{"compound": "Ti4PtZn(101) surface", "space_group": "P4/mmm", "system": "8.9 Å film", "method": "PBEsol", "computed band gap [eV]": 0.00}
{"compound": "Zn5Te2SSe2", "space_group": "P1", "method": "WC", "computed band gap [eV]": 1.27}
{"compound": "Hf3Rh2CuGaAl2", "space_group": "Amm2", "system": "(010) surface, 6.2 Å film", "method": "HISS", "computed band gap [eV]": 0.00}
{"compound": "AlIn2GaTeSeS2", "space_group": "Pm", "method": "LDA", "computed band gap [eV]": 0.72}
{"compound": "YScInAl(110) surface", "space_group": "F-43m", "system": "10.0 Å film", "method": "PBEsol", "computed band gap [eV]": 0.00}
{"compound": "ZrRhAs", "space_group": "F-43m", "method": "HLE17", "computed band gap [eV]": 1.19}
{"compound": "YAl", "system": "(001) film, about 11 Å thick", "method": "HISS", "computed band gap [eV]": 0.00}
{"compound": "BaPdGe2(11-20) surface", "space_group": "R-3m", "system": "12.8 Å film", "method": "HSE06", "computed band gap [eV]": 0.00}
{"compound": "RuWNiCuAl4", "space_group": "Fmm2", "method": "HSE06", "computed band gap [eV]": 0.00}
{"compound": "Zr4Ag(110) surface", "space_group": "I4/m", "system": "5.0 Å film", "method": "r2SCAN", "computed band gap [eV]": 0.00}
{"compound": "Ta4NbC5(001) surface", "space_group": "I4/m", "system": "8.9 Å film", "method": "HSE06", "computed band gap [eV]": 0.00}
{"compound": "Ca4PbO5", "space_group": "I4", "method": "DD-r2SCANH", "computed band gap [eV]": 4.29}
{"compound": "Sc2Ga3AlN6", "space_group": "C2/m", "method": "HSE06", "computed band gap [eV]": 2.94}
{"compound": "HfTi2Sb", "space_group": "P21/m", "method": "rMS-RPBEl", "computed band gap [eV]": 0.00}
{"compound": "Pt2Ni3", "space_group": "Pm", "method": "PBEsol", "computed band gap [eV]": 0.00}
{"compound": "MoOBr4", "space_group": "P1", "method": "HSE06", "computed band gap [eV]": 1.17}
{"compound": "VO2", "space_group": "Cmcm", "method": "HSE06", "remark": "doubtful", "computed band gap [eV]": 1.22, "experimental value": "VO2 (monoclinic): band gap = 0.7 eV (semiconducting phase below 67 C)"}
{"compound": "Hf2InC", "space_group": "R3m", "system": "(11-20) surface, 9.8 Å film", "method": "HSE06", "computed band gap [eV]": 0.00, "experimental value": "bulk Hf2InC (211 MAX phase, P63/mmc): band gap = 0 eV (a metal, no gap)"}
{"compound": "Ge2Si3(110) surface", "space_group": "C2/c", "system": "14.0 Å film, hydrogen-capped", "method": "HSEsol", "computed band gap [eV]": 1.48}
{"compound": "TiPt2Al4(0001) surface", "space_group": "R-3m", "system": "13.8 Å film", "method": "PBEsol+DMFT", "computed band gap [eV]": 0.00}
{"compound": "CsGdSe2", "space_group": "R-3m", "method": "r2SCAN", "computed band gap [eV]": 1.97}
{"compound": "MnCoGe(10-10) surface", "space_group": "P63/mmc", "system": "3.5 Å film", "method": "HSE06", "computed band gap [eV]": 0.00}
{"compound": "CsUO3Cl", "space_group": "P21/m", "method": "MS2", "computed band gap [eV]": 1.97}
{"compound": "HfCoSi2", "space_group": "Cmcm", "system": "(001) surface, 5.8 Å film", "method": "HSEsol", "computed band gap [eV]": 0.00}